* tetragonal PbZrS2F2 (space group P4mm, No. 99), two-dimensional crystal, 1L: DFT-r2SCAN (remark: doubtful) IP 7.1 eV
* C49 zirconium disilicide: DFT-PBEsol mean density of states in a window of roughly ±0.2 eV centred on EF 0.218 states/eV per atom